DFT results

## the second intermediate in the aqueous cleavage of the Si-O bond of Si(OH)3-OSi(OH)3 (a cluster model of SiO2) by H2SO4, 3 further explicit waters, etchant at 1 mol/L, its parts already together, associative path; at this point: adduct
B3LYP-D4/C-PCM results
r(Si–O_leaving): 1.924 Å

## the second transition state in the aqueous cleavage of the Si-O bond of SiF3-OPO(OH)2 (a cluster model of phosphosilicate glass) by acid hydrolysis with H3O⁺, 3 further explicit waters, etchant at 1 mol/L, associative path; at this point: 2 H transfers
B3LYP-D4/C-PCM results
r(Si–O_leaving): 1.744 Å
unsigned wavenumber of the imaginary mode: 259 1/cm

## fourth transition state in the aqueous cleavage of the Si-O bond of Si(OH)3-OB(OH)3⁻ (a cluster model of borosilicate glass) by HF with H3O⁺, 3 further explicit waters, etchant at 1 mol/L, its parts already together, associative path; at this point: H transfer
B3LYP-D4/C-PCM results
r(Si–O_leaving): 1.869 Å
unsigned wavenumber of the imaginary mode: 327 1/cm

## first transition state in the aqueous cleavage of the Si-O bond of Si(OSiH3)2(SiH3)-OSiH3 (a cluster model of silicon's native oxide) by F⁻, 3 further explicit waters, etchant at 1 mol/L, associative path; at this point: Si-F forms
B3LYP-D4/C-PCM results
r(Si–O_leaving): 1.652 Å
unsigned wavenumber of the imaginary mode: 76 1/cm
Si-F distance (forming bond): 2.226 Å
forming bond–leaving group bond angle: 82 degrees

## third transition state in the aqueous cleavage of the Si-O bond of Si(OSiH3)2(OH)-OSiH3 (a cluster model of SiO2) by HF2⁻ with NH4⁺, 3 further explicit waters, etchant at 1 mol/L, its parts already together, associative path; at this point: Si-O breaks
B3LYP-D4/C-PCM results
r(Si–O_leaving): 2.217 Å
unsigned wavenumber of the imaginary mode: 101 1/cm

## the intermediate in the aqueous cleavage of the Si-O bond of Si(OH)3-OSi(OH)3 (a cluster model of SiO2) by HF2⁻, no further explicit waters, etchant at 1 mol/L, associative path; at this point: adduct
B3LYP-D4/C-PCM results
r(Si–O_leaving): 1.734 Å
new-bond length d(Si–F): 1.730 Å
new bond–leaving group bond angle: 177 degrees

## TS1 (aqueous Si–O cleavage by OH⁻, Si(OSiH$_3$)(OH)F-OSiH$_3$ cluster model of SiO$_2$), 3 further explicit waters, etchant at 1 mol/L, associative path; at this point: Si-O forms
B3LYP-D4/C-PCM results
r(Si–O_leaving): 1.622 Å
unsigned wavenumber of the imaginary mode: 60 1/cm
Si-O distance (forming bond): 2.731 Å
forming bond–leaving group bond angle: 79 degrees

## second transition state in the aqueous cleavage of the Si-O bond of Si(OH)3-OB(OH)3⁻ (a cluster model of borosilicate glass) by H3PO4, 3 further explicit waters, etchant at 1 mol/L, associative path; at this point: H transfer
B3LYP-D4/C-PCM results
r(Si–O_leaving): 1.728 Å
unsigned wavenumber of the imaginary mode: 539 1/cm

## Si(CH$_3$)$_3$-OSi(OH)$_3$ in water, starting species, no attack yet on the dash-marked bond
B3LYP-D4/C-PCM results
r(Si–O_leaving): 1.676 Å

## the first transition state in the aqueous cleavage of the Si-O bond of Si(OH)3-OCH3 (a cluster model of deposited SiO2) by HF2⁻, 3 further explicit waters, etchant at 1 mol/L, associative path; at this point: Si-F forms and H transfer
B3LYP-D4/C-PCM results
r(Si–O_leaving): 1.685 Å
unsigned wavenumber of the imaginary mode: 126 1/cm
Si-F distance (forming bond): 2.116 Å
forming bond–leaving group bond angle: 178 degrees

## the first transition state in the aqueous cleavage of the Si-O bond of SiF3-OSi(OH)3 (a cluster model of SiO2) by water (helped by HF), 3 further explicit waters, etchant at 1 mol/L, associative path; at this point: Si-O forms and H transfer
B3LYP-D4/C-PCM results
r(Si–O_leaving): 1.592 Å
unsigned wavenumber of the imaginary mode: 169 1/cm
Si-O distance (forming bond): 2.219 Å
forming bond–leaving group bond angle: 83 degrees

## second transition state in the aqueous cleavage of the Si-O bond of Si(CH3)3-OSiH3 (a cluster model of a low-k organosilicate) by NH3, 3 further explicit waters, etchant at 1 mol/L, associative path; at this point: Si-O breaks
B3LYP-D4/C-PCM results
r(Si–O_leaving): 2.848 Å
unsigned wavenumber of the imaginary mode: 75 1/cm